DFT results

chalcopyrite-type BeSiP₂
functional: LAK
enthalpy of formation: -0.45 eV/atom

Nb6 Pd1 W5 (space group P4/mmm)
functional: DFT-r2SCAN
density ρ: 13.03 g/cc
decomposition energy (negative if stable): 66 meV atom⁻¹
cohesive energy per atom: 6.92 eV/atom
density of states at the Fermi level: 0.54 per eV per atom

H2 Mg1 O4 Sn1 (space group P2₁/c)
functional: r²SCAN+rVV10, without spin-orbit coupling, over all directions
average electron effective mass: 0.35 m_e

half-Heusler MgCuBi (space group F-43m)
functional: DFT-r2SCAN
enthalpy of formation: -0.15 eV/atom

CsBa5Ti17NbSb24 (space group Fmm2)
functional: r²SCAN+rVV10
volume: 24.8 Å^3/atom

As1 La1 O1 Sn1 (space group P3̄m1)
functional: r²SCAN+rVV10
mean specific surface energy of the Wulff polyhedron: 0.47 J/m2
largest {hkl} Wulff area fraction: 51 %
equilibrium morphology flatness: 1.96
elongation of the Wulff shape: 1
ECS sphericity: 0.79
formation energy E_f of 5 nm NPs: -1.875 eV/atom

ZnGa3ON3 (space group P1), (1-20) surface
functional: DFT-r2SCAN
surface energy σ: 1.54 J/m2

Bi2 Rh3 (space group C2/m), nonmagnetic calculation
functional: r²SCAN+rVV10
enthalpy of formation: 0.32 eV/atom

Ag5 Hg2 In5 O48 S12 (space group P2/m)
functional: a learned potential, harmonic, on a structure that the potential relaxed and DFT didn't
lowest Γ-point optical phonon frequency from a machine-learned potential (negative if imaginary): 26 cm^-1
ML-potential frequency of the top Gamma-point phonon excluding the LO shift: 1304 cm^-1
minimum phonon frequency over cell-doubling q-points with a machine-learned interatomic potential (negative values denote imaginary frequencies): 17 cm^-1
largest imaginary phonon frequency from a machine-learning potential (given as negative, 0 if none): 0 cm^-1
MLIP maximum phonon frequency: 1317 cm^-1
average vibrational frequency calculated with a machine-learned force field: 481 cm^-1

Si3 Y4 (space group I4̄3d), face: (1 0 0)
functional: r²SCAN+rVV10
mean specific surface energy of the Wulff polyhedron: 1.49 J/m2
equilibrium morphology flatness: 1
elongation of the Wulff shape: 1
ECS sphericity: 0.98
formation energy E_f of 5 nm NPs: -0.570 eV/atom
{100} Wulff area fraction: 16 %

Al1 Ba3 N3 (space group P2₁/c)
functional: DFT-HSE06
theoretical band gap: 2.12 eV

Cd2InO2(BO3) (space group Pbam), (111) surface
functional: DFT-r2SCAN
surface energy σ: 1.00 J/m2

Ba16 Ga6 O1 (space group C2), (512̄)-oriented surface
functional: DFT-r2SCAN
surface energy σ: 0.39 J/m2

Au1 Bi1 O2 (space group C2/c)
functional: DFT-HSE06
volume: 20.4 Å^3/atom

Bi1 Na7 S2 (space group I4₁md), (101)-oriented surface, terminated at a different atomic plane
functional: r²SCAN+rVV10
remark: may be polar
surface energy σ: 0.43 J/m2

Ge13 K3 Si4 (space group Fd3̄m)
functional: DFT-r2SCAN
enthalpy of formation: -0.05 eV/atom

Co1 Mn1 O2 (space group R3̄m)
functional: r²SCAN+U
shear modulus of elasticity: 71 GPa
Young's modulus: 187 GPa

O3 Rh1 Sc1 (space group R32)
functional: DFT-r2SCAN
magnetization M: 0.00 μB per atom

B1 Li1 Se2 (space group P4̄m2)
functional: r²SCAN+rVV10
shear modulus of elasticity: 28 GPa
Young's modulus: 74 GPa

Bi4 Ge3 O12 (space group I4̄3d)
functional: DFT-HSE06
theoretical band gap: 4.97 eV
lab value: band gap 4.1 eV (eulytite, 298 K, approximate value)

Bi1 I1 Te1 (space group P3m1), (0001)-oriented surface
functional: r²SCAN+D4
surface energy σ: 0.11 J/m2

Cs1 Nb3 Sn5 (space group P6/mmm)
functional: DFT-r2SCAN
density ρ: 5.98 g/cc
decomposition energy (negative if stable): 124 meV atom⁻¹
cohesive energy per atom: 4.13 eV/atom
density of states at the Fermi level: 0.59 per eV per atom

As1 Cs2 In2 Sb2 (space group P2₁/c)
functional: DFT-PBEsol
density ρ: 5.31 g/cc
decomposition energy (negative if stable): -20 meV atom⁻¹

Ba1 Ga1 O3 Sc1 Sn1 Sr1 (space group Pbcm)
functional: DFT-r2SCAN
magnetization M: 0.00 μB per atom

Ba3 Ga1 N3 (space group C2/m)
functional: DFT-r2SCAN
density ρ: 6.26 g/cc
decomposition energy (negative if stable): 68 meV atom⁻¹
cohesive energy per atom: 3.96 eV/atom

Ca1 O1 (space group I4/m)
functional: DFT-r2SCAN
magnetization M: 0.00 μB per atom

Mn1 O2 Zn1 (space group Pna2₁)
functional: DFT-r2SCAN
magnetization M: 0.00 μB per atom

C15 LaNi₂
functional: DFT-r2SCAN
density ρ: 8.71 g/cc
decomposition energy (negative if stable): 25 meV atom⁻¹
cohesive energy per atom: 4.66 eV/atom
density of states at the Fermi level: 0.50 per eV per atom

Ag2ZnCl4 (space group Pnma)
functional: DFT-HSE06
theoretical smallest direct gap: 3.49 eV

Ba2SbF (space group R-3m), (10-14) surface
functional: r²SCAN+rVV10
remark: perhaps lowered by a distortion
surface energy σ: 0.33 J/m2

K2MgAu9 (space group Pmm2)
functional: DFT-PBEsol
density ρ: 12.42 g/cc
decomposition energy (negative if stable): 41 meV atom⁻¹
density of states at the Fermi level: 0.26 per eV per atom

BeZnP4 (space group P21/c)
functional: DFT-r2SCAN
magnetization M: 0.00 μB per atom